[LAK on r2SCAN geometries] Ga-Zn-O in the amorphous phase (Ga:Zn at. ratio 1:1), Ga atom (bonded to 4 O; 3.55 Å from the defect) at interstitial H (charge -1; as H on metal; nearest metals Zn at 1.6 Å, Zn at 2.0 Å, Zn at 3.2 Å, Ga at 3.2 Å and Zn at 3.5 Å) (remark: such values missed their lab check; a learned potential made the glass; usually not the lowest form at this charge): ⁷¹Ga C_Q = 11.7 MHz